Formula	Space group	Theory	Remark	Result
La3Co2Sn7	No. 65	r²SCAN	-	largest atomic moment 0.71 μB; magnetisation 0.05 T; size of the spin polarisation at Fermi level 26 %; lead of parallel spins over the best other order 7 meV per magnetic atom
CuMnVO4	No. 63	r2SCAN+U+rVV10	-	largest atomic moment 4.18 μB; magnetisation 0.00 T; lead of parallel spins over the best other order -7 meV per magnetic atom
CuNi3O6	No. 65	r²SCAN	-	largest atomic moment 0.67 μB; magnetisation 0.12 T; size of the spin polarisation at Fermi level 67 %
VTe2 (vanadium ditelluride)	No. 12	r2SCAN+rVV10	the magnetic order is undecided	largest atomic moment 1.55 μB; magnetisation 0.20 T; size of the spin polarisation at Fermi level 57 %; lead of parallel spins over the best other order 2.4 meV per magnetic atom